Computed values

Calculations on a defect pair of a Si self-interstitial and a substitutional Sb dopant in elemental silicon-I (μ_tot(q = +3) = 0 μB, μ_tot(q = +2) = 1 μB, q = +2 in a metastable atomic configuration) with r2SCAN meta-GGA (remark: the pair isn't bound at some charges) yield a configuration coordinate displacement ΔQ for the +3/+2 transition of 2.75 amu^½ Å and a largest single-atom relaxation between charge states +3 and +2 of 0.47 angstrom.
Calculations on oxygen interstitial near the interface between monoclinic HfO2(001) and amorphous SiO2 (5.1 Å into the monoclinic HfO2 from interface 2, bonded to 3 Hf + 1 O at charge +2, bonded to 3 Hf at charge -2) with HSE06 hybrid DFT (remark: one site in one model; the defect moves or rebonds away from this site; not converged with the cell's size; this method missed its lab check; includes rebonding) yield a configuration coordinate displacement ΔQ for the +2/0 transition of 18.3 amu^½ Å.
Calculations on interstitial O near the interface of amorphous SiO2 on amorphous InGaZnO4 (model 2) (1.9 Å into the amorphous SiO2 from interface 2, bonded to 1 O at charge +1, bonded to 1 In + 1 Si at charge -2) with HSE06 hybrid DFT (remark: one site in one model; this method missed its lab check; includes rebonding) yield a configuration coordinate displacement ΔQ for the +1/0 transition of 11.1 amu^½ Å.
Calculations on a Pd-for-Ga substitution in cubic gallium monophosphide (M_tot = 1 μ_B at q = -2, M_tot = 0 μ_B at q = -3) with r2SCAN meta-GGA yield a configuration coordinate displacement ΔQ for the -2/-3 transition of 2.03 amu^½ Å and a largest single-atom relaxation between charge states -2 and -3 of 0.08 angstrom.
Calculations on a defect pair of a missing O atom and a Ge-for-Si substitution in quartz (silicon(IV) oxide) (space group P3_221, #154) (μ_tot(q = +1) = 1 μB, μ_tot(q = 0) = 0 μB, q = +1 in a metastable atomic configuration) with DD-r2SCAN (remark: one charge is never the lowest (negative U)) yield a configuration coordinate displacement ΔQ for the +1/0 transition of 13.38 amu^½ Å and a largest single-atom relaxation between charge states +1 and 0 of 1.71 angstrom.
With HSE06 hybrid DFT, we obtain for S on As's site next to interstitial H in zinc-blende GaAs (space group F-43m) (net spin 0 μB at charge +2 and 1 μB at charge +1, in a metastable form at charge +2) (remark: one charge is never the lowest (negative U); the pair isn't bound at some charges) a configuration coordinate displacement ΔQ for the +2/+1 transition of 3.59 amu^½ Å and a largest single-atom relaxation between charge states +2 and +1 of 0.36 angstrom.
With r2SCAN meta-GGA, we obtain for an interstitial Fe atom in corundum (aluminium oxide) (μ_tot(q = +2) = 0 μB, μ_tot(q = +1) = 1 μB, q = +1 in a metastable atomic configuration) (remark: the spin is unsure; a lower electronic state was found) a configuration coordinate displacement ΔQ for the +2/+1 transition of 1.34 amu^½ Å and a largest single-atom relaxation between charge states +2 and +1 of 0.16 angstrom.
With r2SCAN meta-GGA, we obtain for a Ru-for-Si substitution in 4H-carborundum (hexagonal Si site, spin moment 0 μB in charge state 0 and 1 μB in charge state -1) a configuration coordinate displacement ΔQ for the 0/-1 transition of 0.54 amu^½ Å and a largest single-atom relaxation between charge states 0 and -1 of 0.07 angstrom.